DFT results

RuCo<sub>2</sub>Rh<sub>3</sub>Al<sub>6</sub> (Pmm2) by BLYP => calculated band gap 0.0 eV
Hf<sub>2</sub>NbGa (P4/mmm) by BEEF-vdW => calculated band gap 0.0 eV
Fr<sub>2</sub>MgF<sub>4</sub> (I4/mmm), (100)-oriented surface, 10.5 Å thick film by DFT-HSE06 => calculated band gap 5.7 eV
CsBi<sub>2</sub>F<sub>7</sub> (Cmmm), (100)-oriented surface, 10.9 Å thick film by r2SCAN+SOC => calculated band gap 3.0 eV
V3Ru4Ni (I4/mmm) by BEEF-vdW => calculated band gap 0.0 eV
TaRu<sub>3</sub>Co<sub>2</sub>Al<sub>4</sub> (Amm2) by DFT-HSE06 => calculated band gap 0.0 eV
HgAl<sub>3</sub>GaSb<sub>4</sub>Te (Pm) by DFT-HSE06 => calculated band gap 1.2 eV
Ta<sub>3</sub>C<sub>2</sub> (R-3c), (10-11)-oriented surface, 6.7 Å thick film by DFT-PBEsol => calculated band gap 0.0 eV
Pd<sub>2</sub>Au<sub>5</sub>Ag<sub>2</sub> (C2/m) by DFT (LDA) => calculated band gap 0.0 eV
Mg3Y3Au2Ga (P-62m), (10-10) surface, 19.7 Å film by DFT-r2SCAN => calculated band gap 0.0 eV
Pb<sub>3</sub>SSe<sub>2</sub> (C2/m) by DFT-HSE06 => calculated band gap 0.8 eV
Ba<sub>2</sub>Sb<sub>2</sub>O<sub>7</sub> (Cmcm) by AM05 => calculated band gap 0.0 eV